Computed values

We ran r2SCAN+rVV10 on the reaction Y-O + H2O → Y-OH + H-O of one molecule with one Y-O bond in amorphous Y2Si2O7 (at one 2.31 Å bond picked as typical, with the attacked Y bonded to 7 O, and the leaving O to 1 Si and 2 Y at angles of 87° and 127° to the bond, in the product) (remark: a learned potential made the glass; other bonds change too; the attacked bond doesn't fully break) and found that its atoms-in-molecules (AIM) charge on the Y undergoing attack is 2.28 e, its AIM charge on the departing oxygen atom is -1.51 e, its Bader charge of the oxygen from the molecule is -1.38 e and its q$_{Bader}$(transferred H) is 0.64 e.